r2SCAN with spin-orbit coupling gives ordered Hg₀.₅Cd₀.₅Te (P4̄m2) a r2SCAN overall share of conduction-band-edge spins along a single axis of 50 % and a r2SCAN VBM valley splitting of 0.000 meV. r2SCAN with spin-orbit coupling gives Te₂O₅ (ditellurium pentoxide) (P2₁) a r2SCAN overall share of conduction-band-edge spins along a single axis of 58 % and a r2SCAN VBM valley splitting of 0.000 meV.